First-principles data

aqueous conversion of [Ni(C7H3NO4)(H2O)3] (octahedral, triplet, ligand bound by 2 carboxyl O and 1 ring N) to [Ni(C7H3NO4)(H2O)4] (octahedral, triplet, ligand bound by 1 carboxyl O and 1 ring N), balanced by liquid water; ligand, in any protonation state: dipicolinate by PBE0-D3(BJ)/SMD//B3LYP-D4 with no outer waters (remark: not checked against measurements) → ΔG° at 25 °C 18.1 kJ/mol
InGaZnO4 (amorphous, quench rate = 3 K/ps), O atom (bonded to 1 In, 1 Ga and 1 Zn; 2.85 Å from the defect) at an O vacancy holding two H (charge +2; as one H on metal and a hydroxyl; the missing O was bonded to 1 In, 1 Ga and 1 Zn; nearest metals In at 2.0 Å, Ga at 2.0 Å, Zn at 2.5 Å, Zn at 2.9 Å and Ga at 2.9 Å) by HSE06 on r²SCAN geometries (remark: such values missed their lab check; a learned potential made the glass) → C_Q(¹⁷O) 5.57 MHz
reactant complex of the gas-phase ligand exchange Rh(CH2CHCHCH2)Cp + Al(CH3)3 → Rh(CH2CHCHCH2)(CH3) + Al(CH3)2Cp, S = 0 by r²SCAN-D4//ωB97X-D3(BJ) (remark: not checked against measurements) → H(298 K) − ΣH(free reactants, 298 K) -41.2 kJ/mol
bare (100)-oriented silicon surface with asymmetric dimers in a primitive (2×2) pattern, Ga atom (bonded to 3 C, and to Si of the surface) of intact adsorbed GaEt3, coverage 0.85 × 10¹⁴ cm⁻² by r²SCAN ΔSCF on r²SCAN+rVV10 geometries (remark: its lab check passed, but had no case like this; its calibration, in a metal, may not carry over; at best metastable, as a reacted form is lower) → binding energy Eb of the gallium 2p3/2 level with respect to the vacuum level of the surface without adsorbates (calibrated to one measured line) 1120.44 eV